DFT results

formula  space group  system  functional  result
rock salt yttrium arsenide  Fm-3m, #225  -  SCAN  density of states within about 0.4 eV of the Fermi level 0.094 states/eV per atom
Mg2Sc2AlGaO8  Pm, #6  -  SevenNet-l3i5 (machine-learned potential)  shear modulus (Hill average) 66.40 GPa; Young's modulus (Hill average) 174.3 GPa; highest zone-centre vibration of the computed cell 665.1 cm⁻¹; energy of mixing from MgScGaO4 and MgScAlO4 in the R3m structure 2.537 meV/atom; Poisson's ratio (Hill average) 0.313; longitudinal speed of sound in a polycrystal 8.003 km/s
Sn2GeSi  R3m  neutral Sn vacancy (next to 1 Si and 3 Sn), 28-atom cell  r2SCAN  density of states within about 0.4 eV of the Fermi level 0.236 states/eV per atom
Na2Li2TeSe(11-20) surface  R3m, #160  4.7 Å slab  HSE06@PBE  ionization energy 4.90 eV